DFT results

According to optB88-vdW//r2SCAN+rVV10, MoO2Cl2 adsorbed on a full inhibitor layer of (dimethylamino)trimethylsilane (bound by SiMe3(NMe2) → SiC5H14N* + ½ H2; 2.0 per nm²) on W (110), bare (surface cell area 1.48 nm²) (remark: not checked against measurements) has a molecular adsorption energy (negative if bound) of -1.69 eV. At the r2SCAN+rVV10 level, MoOCl4 adsorbed on bare (100) face of TiN (surface cell area 1.16 nm²) (remark: not checked against measurements; the adsorbed molecule has a nearly broken bond) shows a molecular adsorption energy (negative if bound) of -6.12 eV. According to rev-vdW-DF2//r2SCAN+rVV10, methoxo(methyl)bis(methylcyclopentadienyl)hafnium adsorbed on a full inhibitor layer of butylphosphonic acid (bound by BuPO3H2 → PC4H10O3* + ½ H2; 5.4 per nm²), less one molecule per cell, on bare Cu(111) (1.48 nm² cell) (remark: not checked against measurements; the reference layer relaxed to a lower form) has a molecular adsorption energy (negative if bound) of -0.53 eV. According to optB88-vdW//r2SCAN+rVV10, tricarbonyl(trimethylenemethane)ruthenium adsorbed on a full inhibitor layer of trimethoxy(propyl)silane (bound by Si(nPr)(OMe)3 + H* → SiC5H13O2* + CH4O; 2.5 per nm²), less one molecule per cell, on amorphous HfO<sub>2</sub> film surface with an areal OH density of 6.7/nm² (surface cell area 1.19 nm²) (remark: not checked against measurements; one patch of a glass that a learned potential made) has a molecular adsorption energy (negative if bound) of -0.90 eV. At the optB88-vdW//r2SCAN+rVV10 level, Mo(CO)6 adsorbed on a full inhibitor layer of methanethiol (bound by MeSH + OH* → CH3S* + H2O; 4.5 per nm²), less one molecule per cell, on amorphous Al2O3 with 7.2 OH per nm² (1.11 nm² cell) (remark: not checked against measurements; includes a rearrangement of the surface; one patch of a glass that a learned potential made; the slab has a lower form) shows a molecular adsorption energy (negative if bound) of -0.84 eV. According to HSE06-D3(BJ)//r2SCAN+rVV10, bis(ethylcyclopentadienyl)ruthenium adsorbed on a full inhibitor layer of acetylacetone (enol) (bound by Hacac → C5H7O2* + H*; 0.7 per nm²) on amorphous SiO<sub>2</sub> film surface with an areal OH density of 4.1/nm² (surface cell area 1.45 nm²) (remark: not checked against measurements; one patch of a glass that a learned potential made; the slab has a lower form) has a molecular adsorption energy (negative if bound) of -1.15 eV. According to optB88-vdW//r2SCAN+rVV10, (cyclopentadienyl)tris(dimethylamido)hafnium adsorbed on a full inhibitor layer of 3-hexyne (bound by hexyne → C6H9* + ½ H2; 3.2 per nm²), less one molecule per cell, on Ru (0001), bare (surface cell area 1.57 nm²) (remark: not checked against measurements) has a molecular adsorption energy (negative if bound) of -0.93 eV. According to HSE06-D3(BJ)//r2SCAN+rVV10, MoO2Br2 adsorbed on amorphous Si3N4 with 4.3 NH2 and 4.3 NH per nm² (1.16 nm² cell) (remark: not checked against measurements; one patch of a glass that a learned potential made; the slab has a lower form) has a molecular adsorption energy (negative if bound) of -1.79 eV. According to rev-vdW-DF2//r2SCAN+rVV10, MoOCl4 adsorbed on a full inhibitor layer of ethanol (bound by EtOH → C2H5O* + ½ H2; 5.9 per nm²), less one molecule per cell, on Mo (110), bare (surface cell area 1.54 nm²) (remark: not checked against measurements; the adsorbed precursor is ionized, so this holds only at about one per cell; the reference layer relaxed to a lower form) has a molecular adsorption energy (negative if bound) of -2.43 eV.